{"formula": "Sn3PbS4", "sg": "Pm-3m", "xc": "r²SCAN", "volume [Å³ per atom]": 25.1}
{"formula": "scheelite-type silver(I) perrhenate(001)", "case": "5.7 Å slab", "xc": "GGA-PBEsol", "ionization potential [eV]": 7.04}
{"formula": "Ge4S5Se3", "case": "two-dimensional crystal", "xc": "rSCAN", "remark": "doubtful", "ionization potential [eV]": 5.87}
{"formula": "TiNiSi2", "sg": "Pmmn", "xc": "GGA-PBEsol", "density of states within about 0.2 eV of the Fermi level [states/eV per atom]": 0.334, "shear modulus (Hill average) [GPa]": 60.24, "Young's modulus (Hill average) [GPa]": 159.3}
{"formula": "4H-carborundum(10-10)", "sg": "P6_3mc", "case": "slab thickness 8.0 Å, H-passivated", "xc": "PBE+D3(BJ)", "electron affinity [eV]": 2.04}
{"formula": "zinc-blende AlP", "sg": "F-43m", "case": "(110) surface, 9.7 Å film", "xc": "GGA-PBEsol", "ionization potential [eV]": 5.72}
{"formula": "alpha-quartz SiO2", "sg": "P3121", "case": "(0001) surface, 9.1 Å film", "experiment": "SiO2 (amorphous): ionisation energy = 9.4 eV", "xc": "GGA-PBE", "ionization potential [eV]": 8.58}
{"formula": "NaLi5S6", "sg": "Amm2", "xc": "GGA-PBE", "remark": "doubtful: it includes the strain energy of another functional's geometry", "energy of mixing from NaS and LiS in the P-62m structure [meV/atom]": 20.45}
{"formula": "B2Al2P3As", "sg": "Amm2", "xc": "HSE06", "calculated band gap [eV]": 1.21}
{"formula": "ScInO3", "sg": "R-3", "xc": "LDA", "bulk modulus [GPa]": 191}
{"formula": "CoNiCu2", "sg": "P4mm", "case": "Ir atom occupying a Cu lattice site (next to 8 Cu and 4 Ni), biaxial ε∥ = -3.6% on (001), doping level 1/18", "xc": "LDA", "substitution energy [eV]": 0.73}
{"formula": "CdZnS2(11-20)", "sg": "P3m1", "case": "7.9 Å slab", "xc": "LDA", "ionization potential [eV]": 6.33}